DFT-PBEsol run on AlAsCsH in P3m1 finished: B0 = 35 GPa
PET-MAD-S 1.6+D3(BJ) (machine-learned potential) run on ordered Si0.5Ge0.5SeS in P1, 1 + 1 superlattice finished: B0 = 17 GPa
PET-MAD-S 1.6 (machine-learned potential) run on ZrTaSiGe3 in Pmm2, 1 + 1 superlattice finished: B0 = 125 GPa
DFT-r2SCAN run on Au2MgTa in P4/mmm finished: B0 = 137 GPa
MACE-MPA-0 (machine-learned potential) run on CeCoHSi in P4/nmm finished: B0 = 95 GPa
PET-OMat-S (machine-learned potential) run on Co2Ni2In2BiSb in Pm, 1 + 1 superlattice finished: B0 = 102 GPa
DFT-PBEsol run on AgGaSe2 in P-4m2 finished: B0 = 60 GPa; vs experiment: AgGaSe2 (chalcopyrite, I-42d): bulk modulus 59.8 GPa
MACE-MPA-0 (machine-learned potential) run on MnPTa4 in P4/mcc finished: B0 = 279 GPa
DFT-r2SCAN run on AgBi2HgSr2 in P3m1, 1 + 1 superlattice (remark: doubtful: it relaxed to a cell whose proportions differ from the given one's by over 8%) finished: B0 = 36 GPa
SOGGA run on AgBaSb in P63/mmc finished: B0 = 47 GPa
MACE-MPA-0 (machine-learned potential) run on ordered Ba0.5Sr0.5AuAs in P-3m1, 1 + 1 superlattice finished: B0 = 53 GPa
DFT-PBEsol run on HfBi2 in P4/nmm finished: B0 = 81 GPa